compound & space group & method & result \\
\hline
Co2MnSe4 & Fd-3m & DFT (r2SCAN) & E(VB) − E(VB−1) in the spin channel of the valence-band maximum 0.00 eV \\
Ba$_{4}$Mn$_{3}$O$_{10}$ & Cmce & r²SCAN+U & E(VB) − E(VB−1) in the spin channel of the valence-band maximum 0.00 eV \\
Na3Mn(BO3)(PO4) & P21/m & r²SCAN+U & E(VB) − E(VB−1) in the spin channel of the valence-band maximum 0.00 eV \\
RbMnPdCl$_{6}$ & Cm & r²SCAN+U+rVV10 & E(VB) − E(VB−1) in the spin channel of the valence-band maximum 0.01 eV \\
Ba$_{5}$Sb$_{3}$O & I4/mcm & r²SCAN+rVV10 & E(VB) − E(VB−1) in the spin channel of the valence-band maximum 0.00 eV \\
EuCs2P4O12 & I-4 & DFT (r2SCAN) & E(VB) − E(VB−1) in the spin channel of the valence-band maximum 0.02 eV \\
AgMgCr$_{2}$O$_{8}$ & C2/m & DFT (r2SCAN) & E(VB) − E(VB−1) in the spin channel of the valence-band maximum 0.18 eV \\
CrPaSiO$_{6}$ & P$\bar{3}$1c & r²SCAN+U & E(VB) − E(VB−1) in the spin channel of the valence-band maximum 0.19 eV \\
Ag2PdRuF8 & P-1 & DFT (r2SCAN) & E(VB) − E(VB−1) in the spin channel of the valence-band maximum 0.00 eV \\
CuNiP$_{2}$O$_{7}$ & P$\bar{1}$ & r²SCAN+U & E(VB) − E(VB−1) in the spin channel of the valence-band maximum 0.00 eV \\
KCr$_{3}$Te$_{3}$ & P6$_{3}$/m & DFT (r2SCAN) & E(VB) − E(VB−1) in the spin channel of the valence-band maximum 0.01 eV \\
Tl3Mn2Br2Cl5 & I4/mmm & r²SCAN+U+rVV10 & E(VB) − E(VB−1) in the spin channel of the valence-band maximum 0.00 eV \\
BaYZn$_{3}$CoO$_{7}$ & Cmc2$_{1}$ & r²SCAN+U & E(VB) − E(VB−1) in the spin channel of the valence-band maximum 0.00 eV \\
Y2CrO5 & Pnma & r²SCAN+U & E(VB) − E(VB−1) in the spin channel of the valence-band maximum 0.00 eV \\
K$_{2}$Mn(OH)$_{6}$ & R$\bar{3}$ & r²SCAN+U & E(VB) − E(VB−1) in the spin channel of the valence-band maximum 0.00 eV \\
Tl$_{2}$U$_{3}$SbO$_{12}$ & C2/m & r²SCAN+U & E(VB) − E(VB−1) in the spin channel of the valence-band maximum 0.87 eV; depth of the opposite-spin valence-band top below the VBM 0.89 eV \\
Ce7FeBr12 & R-3 & r²SCAN+rVV10 & E(VB) − E(VB−1) in the spin channel of the valence-band maximum 0.19 eV \\
Ca$_{2}$MgMn$_{2}$O$_{8}$·2H$_{2}$O & P$\bar{1}$ & r²SCAN+U & E(VB) − E(VB−1) in the spin channel of the valence-band maximum 0.01 eV \\
MgMnVF$_{6}$ & P4$_{2}$nm & r²SCAN+U & E(VB) − E(VB−1) in the spin channel of the valence-band maximum 0.00 eV; depth of the opposite-spin valence-band top below the VBM 2.06 eV \\
HgIn$_{2}$NpBr$_{6}$ & R3 & r²SCAN+rVV10 & E(VB) − E(VB−1) in the spin channel of the valence-band maximum 0.15 eV \\
LiTl$_{3}$Co$_{2}$Cl$_{8}$ & P$\bar{3}$m1 & r²SCAN+U+rVV10 & E(VB) − E(VB−1) in the spin channel of the valence-band maximum 0.00 eV \\
Cs$_{2}$VBr$_{4}$ & I4/mmm & r²SCAN+U+rVV10 & E(VB) − E(VB−1) in the spin channel of the valence-band maximum 0.00 eV \\
NiCN$_{2}$ & P6$_{3}$/mmc & DFT (r2SCAN) & E(VB) − E(VB−1) in the spin channel of the valence-band maximum 0.00 eV \\
Na2USb2S6 & C2/m & r²SCAN+rVV10 & E(VB) − E(VB−1) in the spin channel of the valence-band maximum 0.10 eV \\
Rb$_{2}$HgAuCl$_{6}$ & C2/m & r²SCAN+rVV10 & E(VB) − E(VB−1) in the spin channel of the valence-band maximum 1.46 eV \\
Mg$_{2}$Co$_{3}$CrS$_{8}$ & R$\bar{3}$m & DFT (r2SCAN) & E(VB) − E(VB−1) in the spin channel of the valence-band maximum 0.01 eV \\
Mn$_{2}$ZrF$_{8}$·6H$_{2}$O & C2/c & r²SCAN+U+rVV10 & E(VB) − E(VB−1) in the spin channel of the valence-band maximum 0.00 eV \\
Mn$_{8}$O$_{21}$ & P$\bar{1}$ & r²SCAN+U & E(VB) − E(VB−1) in the spin channel of the valence-band maximum 0.06 eV \\
Li$_{8}$OsO$_{6}$ & P$\bar{1}$ & DFT (r2SCAN) & E(VB) − E(VB−1) in the spin channel of the valence-band maximum 0.49 eV \\
BiCrO3 & R-3c & r²SCAN+U & E(VB) − E(VB−1) in the spin channel of the valence-band maximum 0.28 eV \\
C12H10Co2O11S2 & C2/c & r²SCAN+rVV10 & E(VB) − E(VB−1) in the spin channel of the valence-band maximum 0.00 eV; depth of the opposite-spin valence-band top below the VBM 0.60 eV \\
CsBa2NpO5 & Immm & DFT (r2SCAN) & E(VB) − E(VB−1) in the spin channel of the valence-band maximum 0.27 eV \\